Q: What does r2SCAN+rVV10 with HSE06 band edges give for P63mc CdSe(11-20) on Cmcm BaZnOS(011)?
A: The valence band offset (CdSe relative to BaZnOS) is 0.04 eV and the conduction band offset (CdSe relative to BaZnOS) is -1.88 eV.

Q: What does r2SCAN+rVV10 with HSE06 band edges give for P-4m2 InGaAs2(100) [zincblende (110)] on R-3 BaSnF6(01-12)?
A: The valence band offset (InGaAs₂ relative to BaSnF₆) is 6.17 eV and the conduction band offset (InGaAs₂ relative to BaSnF₆) is -1.02 eV.

Q: What does r2SCAN+rVV10 with HSE06 band edges give for the layered LiNbO₂(0001)/rhombohedral ZnPdF₆(0001) interface?
A: The valence band offset (LiNbO₂ relative to ZnPdF₆) is 3.06 eV and the conduction band offset (LiNbO₂ relative to ZnPdF₆) is 1.52 eV.

Task: estimate the r2SCAN+rVV10 with HSE06 band edges result for the cubic Lu₂O₃(100)/monoclinic LuNbO₄(010) interface.
Answer: valence band offset (Lu₂O₃ relative to LuNbO₄) 0.50 eV and conduction band offset (Lu₂O₃ relative to LuNbO₄) 1.01 eV

Task: estimate the r2SCAN+rVV10 with HSE06 band edges result for the orthorhombic LiC(101)/orthorhombic La₂TiO₅(100) interface.
Answer: valence band offset (LiC relative to La₂TiO₅) -0.31 eV and conduction band offset (LiC relative to La₂TiO₅) -0.77 eV

Q: What does r2SCAN+rVV10 with HSE06 band edges give for the orthorhombic Ca₂SnO₄(101)/orthorhombic Ca₃AsN(100) interface?
A: The valence band offset (Ca₂SnO₄ relative to Ca₃AsN) is -3.61 eV and the conduction band offset (Ca₂SnO₄ relative to Ca₃AsN) is -0.76 eV.

Task: estimate the r2SCAN+rVV10 with HSE06 band edges result for the chalcopyrite ZnSnSb₂(110)/cubic La₂Hf₂O₇(110) interface.
Answer: valence band offset (ZnSnSb₂ relative to La₂Hf₂O₇) 3.21 eV and conduction band offset (ZnSnSb₂ relative to La₂Hf₂O₇) -2.33 eV

Task: estimate the r2SCAN+rVV10 with HSE06 band edges result for the trigonal Te(101̄0)/monoclinic ZrO₂(110) interface.
Answer: valence band offset (Te relative to ZrO₂) 2.38 eV and conduction band offset (Te relative to ZrO₂) -2.41 eV

Q: What does DFT-HSE06 give for the tetragonal CuInSe₂(101)/tetragonal AgAlSe₂(101) interface (remark: not checked against measurements)?
A: The valence band offset (CuInSe₂ relative to AgAlSe₂) is 0.75 eV and the conduction band offset (CuInSe₂ relative to AgAlSe₂) is -0.83 eV.

Q: What does r2SCAN+rVV10 with HSE06 band edges give for the tetragonal CuInS₂(101)/trigonal ZrSe₂(0001) interface?
A: The valence band offset (CuInS₂ relative to ZrSe₂) is -0.10 eV and the conduction band offset (CuInS₂ relative to ZrSe₂) is 0.25 eV.

Task: estimate the r2SCAN+rVV10 with HSE06 band edges result for the cubic CdTe(100)/tetragonal HgCdTe₂(001) [zincblende (100)] interface (remark: not checked against measurements).
Answer: valence band offset (CdTe relative to HgCdTe₂) -0.23 eV and conduction band offset (CdTe relative to HgCdTe₂) 0.63 eV

Task: estimate the r2SCAN+rVV10 result for I-42d CuInSe2(110) on F-43m AlAs(110).
Answer: valence band offset (CuInSe₂ relative to AlAs) 0.51 eV

Task: estimate the r2SCAN+rVV10 with HSE06 band edges result for the rhombohedral Bi₂Se₃(0001)/cubic ZnSe(111)A interface.
Answer: valence band offset (Bi₂Se₃ relative to ZnSe) -0.71 eV

Q: What does r2SCAN+rVV10 with dielectric-dependent hybrid r2SCAN band edges give for the cubic AlAs(110)/tetragonal AlInAs₂(100) [zincblende (110)] interface, lattice match 3 (remark: this method missed its lab check)?
A: The valence band offset (AlAs relative to AlInAs₂) is -0.49 eV and the conduction band offset (AlAs relative to AlInAs₂) is 0.15 eV.

Q: What does r2SCAN+rVV10 with HSE06 band edges give for the monoclinic Ga₂O₃(100)/tetragonal ScPO₄(110) interface?
A: The valence band offset (Ga₂O₃ relative to ScPO₄) is 1.05 eV and the conduction band offset (Ga₂O₃ relative to ScPO₄) is -1.49 eV.

Q: What does r2SCAN+rVV10 with HSE06 band edges give for the trigonal Hf₂N₂S(0001)/hexagonal MoTe₂(0001) interface?
A: The valence band offset (Hf₂N₂S relative to MoTe₂) is -0.08 eV and the conduction band offset (Hf₂N₂S relative to MoTe₂) is 0.46 eV.

Task: estimate the r2SCAN+rVV10 with HSE06 band edges result for the orthorhombic Ca₂Si(011)/cubic CdSe(110) interface.
Answer: valence band offset (Ca₂Si relative to CdSe) 1.64 eV and conduction band offset (Ca₂Si relative to CdSe) 0.93 eV

Q: What does r2SCAN+rVV10 with HSE06 band edges give for the orthorhombic Gd₃GaO₆(110)/monoclinic SrSiO₃(111̄) interface (remark: 4f levels left out)?
A: The valence band offset (Gd₃GaO₆ relative to SrSiO₃) is 1.60 eV and the conduction band offset (Gd₃GaO₆ relative to SrSiO₃) is 0.47 eV.

Q: What does r2SCAN+rVV10 give for the cubic ZnSe(110)/tetragonal InGaAs₂(112) [zincblende (110)] interface (remark: not checked against measurements)?
A: The valence band offset (ZnSe relative to InGaAs₂) is -0.81 eV and the conduction band offset (ZnSe relative to InGaAs₂) is 0.73 eV.

Q: What does r2SCAN+rVV10 with HSE06 band edges give for the cubic GeTe(110)/monoclinic MgV₂O₆(001) interface?
A: The valence band offset (GeTe relative to MgV₂O₆) is 3.16 eV and the conduction band offset (GeTe relative to MgV₂O₆) is -0.54 eV.

Q: What does DFT-HSE06 give for the tetragonal AgGaSe₂(103)/chalcopyrite CuAlTe₂(103) interface (remark: not checked against measurements)?
A: The valence band offset (AgGaSe₂ relative to CuAlTe₂) is -0.68 eV and the conduction band offset (AgGaSe₂ relative to CuAlTe₂) is -1.40 eV.

Q: What does r2SCAN+rVV10 give for P-4m2 InGaP2(100) [zincblende (110)] on I-42d ZnSiAs2(110) (remark: not checked against measurements)?
A: The valence band offset (InGaP₂ relative to ZnSiAs₂) is -0.22 eV and the conduction band offset (InGaP₂ relative to ZnSiAs₂) is -0.16 eV.

Task: estimate the r2SCAN+rVV10 with HSE06 band edges result for the tetragonal SnO₂(100)/orthorhombic ScAlN₂(010) [wurtzite (10-10)] interface.
Answer: valence band offset (SnO₂ relative to ScAlN₂) -1.47 eV and conduction band offset (SnO₂ relative to ScAlN₂) -2.83 eV

Q: What does r2SCAN+rVV10 with HSE06 band edges give for the wurtz-stannite Cu₂CdSiS₄(010)/β-FeSi₂(110) interface?
A: The valence band offset (Cu₂CdSiS₄ relative to FeSi₂) is -1.14 eV and the conduction band offset (Cu₂CdSiS₄ relative to FeSi₂) is -0.41 eV.